| Compound | Symmetry | Theory | Density [g/cm³] | Energy above competing phases [meV/atom] |
|---|---|---|---|---|
| Ca3Fe2O5Cl2 | Imm2 | r2SCAN+U | 3.65 | 18 |